DFT results

bare W(100), one impact of a neutral 8 eV He atom, incident along the normal, on a line that passes 1.18 Å from W at the top and 1.37 Å from W 1.5 Å below the top, slab at 0 K, at the moment of the greatest force on the projectile by r2SCAN molecular dynamics (remark: one trajectory, not a mean) => force on the projectile 14.9 eV/Å, distance from the projectile to the nearest W atom 1.38 Å, depth of the projectile (below the host's highest atom, negative above it) 0.13 Å, kinetic energy of the projectile 1.19 eV